DFT results

Formula & Space group & Case & Functional & Remark & Result \\
\hline
tetragonal titanium trialuminide (TiAl3) & I4/mmm & Ar bound to the Al vacancy, the lowest of the inequivalent Al sites, Ar next to 4 Ti and 8 Al, including the vacancy's formation, Ar taken from Ar gas, removed Al referred to the pure element & PBEsol on rescaled r2SCAN geometries & not checked against measurements & solution energy (without zero-point energy) 5.82 eV; solution energy (with zero-point energy from r2SCAN) 5.86 eV \\
an extra Rh atom in amorphous Al2SiO5 & - & charge +3, Fermi level at mid-gap, mean over cells' lowest sites & r2SCAN+rVV10 on r2SCAN geometries & not checked against measurements; a learned potential made the glass & solution energy (against bulk Rh) 5.85 eV; solution energy (against a free Rh atom) 0.06 eV \\
hexagonal tantalum diboride (TaB2) & P6/mmm & La incorporated on the Ta sublattice & optB86b-vdW on r2SCAN geometries & not checked against measurements & solution energy (against bulk La and bulk Ta) 3.16 eV \\
cubic trimolybdenum silicide (Mo3Si) & Pm-3n & Y incorporated on the Si sublattice & PBEsol on r2SCAN geometries & not checked against measurements & solution energy (against bulk Y and bulk Si) 4.48 eV \\
hydrogenated amorphous Si network (H12Si108) in which 10% of the atoms are H & - & one Xe atom, at one cell's lowest site, centred 2.47 Å from the nearest atom of the undisturbed glass, closest contact Xe to H 2.77 Å & rev-vdW-DF2 on r2SCAN+rVV10 geometries & not checked against measurements; a learned potential made the glass & solution energy (from the free gas, negative if bound) -0.07 eV \\
NbC & Fm-3m & Cl trapped at a vacancy of Nb, Cl next to 5 Nb and 9 C, host C displaced off the lattice sites, including the vacancy's formation, Cl taken from HCl with release of H2, removed Nb referred to the pure element & RPBE on rescaled r2SCAN geometries & not checked against measurements; the defect's cell may have distorted, which slightly raises its energy & solution energy (without zero-point energy) 7.21 eV; solution energy (with zero-point energy from r2SCAN) 7.22 eV \\
amorphous MgAl2O4 & - & one Kr atom, at one cell's lowest site, centred 2.12 Å from the nearest atom of the undisturbed glass, closest contact Kr to O 2.61 Å & PBE0-D3(BJ) on r2SCAN+rVV10 geometries & not checked against measurements; a learned potential made the glass; bonds of the glass change & solution energy (from the free gas, negative if bound) 1.97 eV \\
cubic nickel disilicide (NiSi2) & Fm-3m & Cd incorporated on the Si sublattice & PBEsol on r2SCAN geometries & not checked against measurements & solution energy (against bulk Cd and bulk Si) 0.77 eV \\
added Au atom in a-Si2N2O & - & charge -1, Fermi level at mid-gap, mean over cells' lowest sites & HSE06 on r2SCAN geometries & not checked against measurements; a learned potential made the glass & solution energy (against a free Au atom) -0.82 eV \\
InGaZnO4 (amorphous) & - & one Ne atom, at one cell's lowest site, centred 1.12 Å from the nearest atom of the undisturbed glass, closest contact Ne to O 2.58 Å & PBE0-D3(BJ) on r2SCAN+rVV10 geometries & not checked against measurements; a learned potential made the glass; bonds of the glass change & solution energy (from the free gas, negative if bound) 0.63 eV \\
an extra Sc atom in porous organosilicate glass (SiCOH) with two methyl groups to three Si & - & charge 0, mean over cells' lowest sites & DFT-r2SCAN & not checked against measurements; the glass is a bond-switching model & solution energy (against bulk Sc) 1.04 eV; solution energy (against a free Sc atom) -2.97 eV \\
orthorhombic titanium monosilicide (TiSi) & Pnma & I interstitial, most stable site, I taken from I2 gas & PBEsol on rescaled r2SCAN geometries & not checked against measurements; the lowest interstitial has a host atom off its site, which may take a high barrier to reach; in the undisturbed crystal it would dissolve less, bind to vacancies much more strongly and perhaps move faster; the small cell strains the interstitial, raising its energy & solution energy (without zero-point energy) 7.38 eV; solution energy (with zero-point energy from r2SCAN) 7.40 eV \\
lanthanum interstitial in hydrogenated SiCN glass, 21 at.% hydrogen & - & charge +3, Fermi level at mid-gap, mean over cells' lowest sites & DFT-r2SCAN & not checked against measurements; the glass is a bond-switching model; the guest binds to a flaw of the glass in some cells; the glass settled further in some cells & solution energy (against bulk La) -0.64 eV; solution energy (against a free La atom) -4.56 eV \\
Nb2N & P-31m & Sb on N's site, the lowest of the inequivalent sites & optB86b-vdW on r2SCAN geometries & not checked against measurements & solution energy (against bulk Sb and N2) 8.86 eV \\
Ni3Al & Pm-3m & I trapped at a vacancy of Al, I next to 12 Ni, including the vacancy's formation, I taken from I2 gas, removed Al referred to the pure element & RPBE on rescaled r2SCAN geometries & not checked against measurements; run without spin, though r2SCAN would give the crystal moments & solution energy (without zero-point energy) 3.83 eV; solution energy (with zero-point energy from r2SCAN) 3.85 eV \\
low-density SiO2 glass & - & one NO molecule, at one cell's lowest site, centred 3.17 Å from the nearest atom of the undisturbed glass, closest contact N to O 2.97 Å & r2SCAN+rVV10 & not checked against measurements; the glass is a bond-switching model; the search can miss sites where the gas takes an electron or reacts & solution energy (from the free gas, negative if bound) -0.29 eV; zero-point correction to the solution energy 0.02 eV \\